Formula  Case  Method  Remark  Core-level Al 2p3/2 binding energy (from the vacuum level of the adsorbate-free surface, calibrated to one measured line) [eV]
a-Al₂O₃ (7.2 OH/nm²)  surface Al atom (bonded to 5 O, and to O of the adsorbate; 1.9 Å below the adsorbate-free surface's top heavy atom) beside intact adsorbed tBuOH, adsorbate coverage of 0.90 per nm²  PBEsol ΔSCF on r²SCAN+rVV10 geometries  one small patch, and a learned potential made the glass; the surface is metastable, as it has a lower form; its calibration, in a metal, may not carry over  79.68